Simulation summary

When TiMnCoSn intermetallic (F-43m, #216) is calculated with RPA@r2SCAN, the formation enthalpy is -0.28 eV atom⁻¹.